DFT results

CuYAs2 in No. 12, Si_As (4-fold site), 1/16 substitution
functional: r²SCAN
remark: doubtful: the cells may differ in a second way, such as a distortion that only some of them made, so their differences needn't come from the stated change
substitution energy: 1.22 eV

RhCo5Zr2Ti4 in No. 139
functional: MACE-MPA-0 (machine-learned potential)
transverse speed of sound in a polycrystal: 2.265 km/s
elastic Debye temperature: 312.6 K

Sc2Y3(11-20) in No. 166, thickness t = 5.1 Å
functional: r2SCAN+SOC
density of states within about 0.2 eV of the Fermi level: 2.357 states/eV per atom

ordered Ba0.5Sr0.25Ca0.25Se in No. 10
functional: HSE06
lattice constant a: 7.801 Å
lattice constant b: 4.505 Å
lattice constant c: 7.819 Å
density: 4.603 g/cm³
mean distance to the nearest neighbour: 3.135 Å
β of the conventional cell: 109.4 °

Ta4Mn in I4/m, (110) surface, 10.2 Å film
functional: MGGAC
density of states within about 0.2 eV of the Fermi level: 0.724 states/eV per atom

AgPt4(110) in No. 12, thickness t = 7.8 Å
functional: vdW-DF-cx
work function: 5.29 eV

Mo3N2 in R-3m, (10-11) surface, 7.3 Å film
functional: r2SCAN+rVV10
density of states within about 0.2 eV of the Fermi level: 0.504 states/eV per atom

ZrSc6S8 in No. 225, neutral v_S (5-fold site), cell size N_atoms = 30
functional: r2SCAN+SOC
density of states within about 0.4 eV of the Fermi level: 0.476 states/eV per atom

ordered Mg0.5Hg0.5Te in No. 122
functional: r²SCAN
volume: 34.6 Å³/atom

PtSn2 in P21/c, (010) surface, 6.6 Å film
functional: HSE06
density of states within about 0.2 eV of the Fermi level: 0.419 states/eV per atom

IrGe4 in No. 152, Mo_Ge (site 1 of 3), 1/24 substitution
functional: r²SCAN
lattice constant a: 6.256 Å
lattice constant c: 7.749 Å
mean distance from the doped site to its 9 nearest neighbours: 2.692 Å
change in volume per atom: -0.183 %

Hf4C2AsSe in P-6m2
functional: HSEsol
density of states within about 0.2 eV of the Fermi level: 0.269 states/eV per atom

ordered CaRu2BSn0.5Si1.5 in No. 107
functional: HSE06
calculated band gap: 0.00 eV

In2MnZnF6 in Fm-3m, Al substituting for Zn, 1 in 4
functional: r2SCAN+rVV10
remark: doubtful: the moment doesn't fit the electron count, so bands are partly filled on this k-mesh
net spin moment of the cell: 19.89 μB
largest spin moment on one atom: 4.406 μB

Zr6CN in P-31c, P substituting for N, 1 in 4
functional: r2SCAN+rVV10
substitution energy: 1.74 eV

Mn3Nb2Ti(110) in No. 123, thickness t = 4.2 Å
functional: r²SCAN
remark: doubtful
work function: 4.31 eV